At the r²SCAN+rVV10 level, the reaction Si-H + HBr → Si-Br + H2 of one molecule with one Si-H bond in Si40C44H60 model of a-SiC:H at 42 at% H (one site selected for low TS energy, d(Si–H) = 1.5 Å, attacked Si with 1 H and 3 C neighbors, leaving H with 1 Si) (remark: barely checked against measurements; the glass is a bond-switching model; probably about 0.2 eV too low, to judge by coupled cluster on molecules) shows a transition-state energy (relative to the free gas and the empty glass) of 0.43 eV. At the RPBE//r²SCAN+rVV10 level, the ligand transfer O* + SOCl2 → O-SOCl* + Cl*, which hands Cl to a top Ni atom (originally bonded to 5 O) on clean NiO(100) (cell area 1.38 nm²) (remark: not checked against measurements; a higher saddle may lie on the way; the saddle covers only a later part of the step; the saddle may be that of another motion) shows a transition-state energy (relative to the separated reactants) of -0.13 eV. At the r²SCAN on r²SCAN+rVV10 geometries level, the reaction Si-OH + HBr → Si-Br + H2O of one molecule with one Si-OH bond in amorphous SiO2 containing one OH for every six silicon atoms (simulated as Si36O75H6) (attack at Si in 4-fold O coordination, leaving O attached to 1 H and 1 Si with a bond angle of 124°, at one 1.62 Å bond selected for a low-energy TS) (remark: barely checked against measurements; the glass is a bond-switching model; probably about 0.2 eV too low, to judge by coupled cluster on molecules) shows a transition-state energy (relative to the free gas and the empty glass) of 0.99 eV and an activation barrier (from the molecule's lowest state beside the bond) of 0.76 eV. At the r²SCAN on r²SCAN+rVV10 geometries level, the reaction Si-C + H2S → Si-SH + H-C of one molecule with one Si-C bond in amorphous SiOC (9 at.% C, no H, modeled as Si42C10O64) (3-bond average, typical sites) (remark: barely checked against measurements; the glass is a bond-switching model; probably about 0.2 eV too low, to judge by coupled cluster on molecules; many such bonds gave no path) shows a transition-state energy (relative to the free gas and the empty glass) of 3.04 eV and an activation barrier (from the molecule's lowest state beside the bond) of 3.19 eV.